First-principles data

Q: What does DFT (r2SCAN) give for NiWTi2 (P4/mmm)?
A: The density of states within about 0.4 eV of the Fermi level is 0.881 states/eV per atom.

Q: What does DFT (PBEsol) give for Sn4Ga3MgSr2 (C222)?
A: The density of states within about 0.4 eV of the Fermi level is 0.389 states/eV per atom.

Task: estimate the hybrid DFT (HSE06) result for Bi substituting for Nb in AlRu2Nb (Fm-3m) (1/8 substitution).
Answer: density of states within about 0.4 eV of the Fermi level 0.023 states/eV per atom

Q: What does DFT (r2SCAN) give for a neutral Xe interstitial defect in Mg2Ca6Ba (P4/mmm) (supercell size: 36 atoms)?
A: The density of states within about 0.4 eV of the Fermi level is 1.069 states/eV per atom.

Q: What does r2SCAN+rVV10 give for Al3NiPt2Zr2Hf (Amm2)?
A: The density of states within about 0.4 eV of the Fermi level is 0.365 states/eV per atom.

Q: What does DFT (LDA) give for Sn substituting for Si in TiSi2 (P3212) (1 in 18)?
A: The density of states within about 0.4 eV of the Fermi level is 0.431 states/eV per atom.

Q: What does SOGGA give for a neutral C interstitial defect in ZnPt6Sb (P4/mmm) (supercell size: 32 atoms)?
A: The density of states within about 0.4 eV of the Fermi level is 0.422 states/eV per atom.

Q: What does DFT (PBEsol) give for a neutral missing Al atom (next to 10 Al and 2 Cr) in Al8Cr (I4/mmm) (supercell size: 27 atoms)?
A: The density of states within about 0.4 eV of the Fermi level is 0.527 states/eV per atom and the largest spin moment on one atom is 1.974 μB.

Task: estimate the HISS result for Al substituting for Co (next to 6 Co, 5 Ni and 1 Pd) in Ni4PdCo3 (Pm) (1/12 substitution) (remark: doubtful: the cells may be in different spin or electronic states, so their differences needn't come from the stated change).
Answer: density of states within about 0.4 eV of the Fermi level 0.227 states/eV per atom, spin polarisation near the Fermi level -6.75 %, net spin moment of the cell 35.84 μB and largest spin moment on one atom 2.254 μB

Task: estimate the DFT (r2SCAN) result for Zr substituting for Hf in Cr3Hf2Si (P6_3/mmc) (1/12 substitution).
Answer: density of states within about 0.4 eV of the Fermi level 0.875 states/eV per atom

Task: estimate the DFT (r2SCAN) result for neutral interstitial La in LaBaSb (I4/mmm) (supercell size: 30 atoms).
Answer: density of states within about 0.4 eV of the Fermi level 0.989 states/eV per atom

Task: estimate the GAM result for gamma-Ti3O5 (C2/c).
Answer: density of states within about 0.4 eV of the Fermi level 0.775 states/eV per atom